Q: What does r²SCAN give for strontium molybdate [No. 63]?
A: The calculated smallest direct gap is 4.332 eV.

Task: estimate the HSE result for actinium lutetium telluride (AcLuTe3) [No. 63].
Answer: volume 34 Å³/atom

Q: What does r2SCAN+D3(BJ)-ATM+SOC give for tungsten titanium silicide (WTiSi2) [No. 44]?
A: The density of states within about 0.2 eV of the Fermi level is 0.328 states/eV per atom and the mean Fermi velocity is 5.483 10⁵ m/s.

Task: estimate the r2SCAN+D3(BJ) result for W3MoS3Se5 [No. 156].
Answer: volume 20 Å³/atom

Q: What does r²SCAN give for the Co-Pt compound Co4Pt [No. 71]?
A: The volume is 12 Å³/atom.

Q: What does r²SCAN give for Bi2OS2 [No. 72] (+3% shear strain between [100] and [001])?
A: The energy relative to the unstrained cell is -0.012 meV/atom and the shear stress is 0.309 GPa.

Q: What does HSE give for CuInSiSe4 [No. 82] (on the lattice of CuGaSiSe4)?
A: The calculated band gap is 2.3 eV.

Q: What does HSE give for cadmium mercury selenide (CdHg3Se4) [No. 221]?
A: The density of states within about 0.4 eV of the Fermi level is 0.321 states/eV per atom and the highest zone-centre vibration of the computed cell is 153.1 cm⁻¹.

Q: What does BEEF-vdW give for Ti2Ru2C3N [No. 65]?
A: The volume is 10 Å³/atom.

Task: estimate the PET-OMAD-S (machine-learned potential) result for HgZnSeS [Cc].
Answer: shear modulus (Hill average) 21.79 GPa, Young's modulus (Hill average) 58.44 GPa, highest zone-centre vibration of the computed cell 305.8 cm⁻¹, energy of mixing from HgZnS2 and HgZnSe2 in the I-42d structure 3.477 meV/atom, Poisson's ratio (Hill average) 0.341 and longitudinal speed of sound in a polycrystal 3.686 km/s

Task: estimate the GFN1-xTB (tight binding) result for rhombohedral tungsten disulfide (+4.5% shear strain between [1-100] and [11-20]).
Answer: energy relative to the unstrained cell 8.998 meV/atom and shear stress 3.780 GPa

Q: What does GGA-PBEsol give for titanium zirconium molybdenum silicide (TiZrMoSi6) [No. 3] (remark: without LO-TO splitting)?
A: The highest zone-center phonon frequency is 407 cm-1.